Calculated properties

DFT-r2SCAN run on α-quartz O2Si (space group P3_221, trigonal) finished: formation energy = -2.93 eV/atom [measured: formation enthalpy = -911 kJ/mol, or -3.15 eV/atom (α quartz, 298.15 K)]
PBE+D3(BJ) run on IPW (space group P-6m2, hexagonal) finished: formation energy = 0.21 eV/atom
PET-OMat-S (machine-learned potential) run on LiAg6Cd (space group P4/mmm) finished: formation energy = -0.10 eV/atom
DFT-PBEsol run on Ge2O6Sn (space group C2, monoclinic) finished: formation energy = -1.60 eV/atom
PW91 run on GePt3RuSi3 (space group Pm, monoclinic) (remark: doubtful: it includes the strain energy of another functional's geometry) finished: formation energy = -0.60 eV/atom
DFT-PBE run on NiAuIn intermetallic (space group P6_3/mmc, hexagonal) finished: formation energy = 0.02 eV/atom
WC run on ordered In0.75Ga0.25S (space group Cmmm, orthorhombic) (remark: doubtful: it includes the strain energy of another functional's geometry) finished: formation energy = -0.47 eV/atom
DFT-PBEsol run on cobalt nickel fluoride CoNiF4 (space group Cmmm, orthorhombic) (remark: doubtful: it includes the strain energy of another functional's geometry) finished: formation energy = -1.61 eV/atom